| Formula | Symmetry | Case | Functional | Remark | Result | experiment |
|---|---|---|---|---|---|---|
| KFeTi2O6 | C2/c | F substituting for O (site 3 of 3), 1 in 24 | r2SCAN | not the ground state | lattice constant a 9.254 Å; lattice constant b 11.51 Å; lattice constant c 6.235 Å; mean distance from the doped site to its 2 nearest neighbours 2.039 Å; change in volume per atom 0.274 % | - |
| BeZnS2 | - | (010) film, approx. thickness: 7 Å, orientation: {110} (parent cubic basis), substitution: Te for outermost S | PBEsol+D3(BJ) | - | ionization potential 5.18 eV | - |
| tetragonal La12Y3In | P4/mmm | neutral La_Y center (site 1 of 2), 32-atom cell, μ_i = μ_i(pure element) | r2SCAN+SOC | doubtful: it includes the strain energy of another functional's geometry | formation energy -0.05 eV | - |
| Y3CuAl5 | P-62m | - | OFR2 | doubtful: it includes the strain energy of another functional's geometry | formation energy -0.53 eV per atom | - |
| tetragonal TiHg (101) | P4/mmm | 14.4 Å slab | MVS | - | work function 4.36 eV | - |
| 6H-ZnS | P63mc | Pd substituting for Zn (site 3 of 3), 1 in 18 | LDA+U | doubtful: the moment doesn't fit the electron count, so bands are partly filled on this k-mesh | calculated widest gap near the Fermi level 1.240 eV; calculated gap between filled and empty levels 0.000 eV | undoped ZnS (6H, P63mc): band gap 3.84 eV |
| orthorhombic MgCd2Hg2S5 (100) | Imm2 | 6.2 Å slab | HSE06 | - | ionization potential 6.04 eV | - |
| trigonal Li2CeN2 (10-11) | P-3m1 | 10.7 Å slab | HSE06 | - | calculated band gap 2.60 eV | - |